orthorhombic RhY6Zn5 [Cmmm, #65] | DFT (r2SCAN) | minimum Y–Rh interatomic distance 2.99 angstrom | minimum Y–Zn interatomic distance 3.02 angstrom